| Formula | Symmetry | Case | Functional | Remark | Result | expt. |
|---|---|---|---|---|---|---|
| EuPd3B | Pm-3m | (100) surface | r2SCAN+rVV10 | - | surface energy 1.40 J/m² | - |
| ordered In0.25Ga0.75Se | P63mc | - | r2SCAN+rVV10 | - | magnetic moment 0.00 μB per atom | - |
| La2Pd6B | Fm-3m | - | DFT-r2SCAN | - | magnetic moment 0.00 μB per atom | - |
| Pd16S7 | I-43m | (110) surface | DFT-r2SCAN | on the Pd side of (110), next to Pd | barrier to splitting gaseous H2O in r2SCAN 0.15 eV; barrier to splitting adsorbed H2O in r2SCAN 1.05 eV; transition-state energy for splitting H2O in r2SCAN 0.151 eV; energy of H2O's fragments side by side in r2SCAN -0.64 eV | - |
| W5NbY36O72 | P-1 | - | DFT-r2SCAN | - | volume 13.5 Å³ per atom | - |
| (10-12)-oriented PdLaP surface | P63/mmc | - | DFT-r2SCAN | on (10−12), next to La and Pd | barrier to splitting adsorbed H2S in r2SCAN 0.02 eV; energy of H2S's fragments side by side in r2SCAN -1.62 eV | - |
| scheelite-type calcium tungstate | - | - | r2SCAN+U, of the electrons alone, at long wavelengths | - | birefringence 0.012; refractive index 1.898 | size of the birefringence = 0.016 (scheelite, at 589 nm, natural), refractive index = 1.918 (scheelite, at 589 nm) |
| pyrite-type magnesium ditelluride | - | - | DFT-r2SCAN | - | formation energy -0.71 eV per atom | - |
| (10-14)-oriented GaCdSbTe surface | R3m | - | r2SCAN+rVV10 | - | surface energy 0.62 J/m² | - |
| GaPtCu2 | P4/mmm | - | r2SCAN, from the Fermi surface | - | mean plasma frequency 7.00 eV | - |
| BaLaZnTe3 | Pnma | - | r2SCAN+rVV10 | - | magnetic moment 0.00 μB per atom | - |
| ZnCu2Ni | P4/mmm | - | DFT-r2SCAN | - | magnetic moment 0.00 μB per atom | - |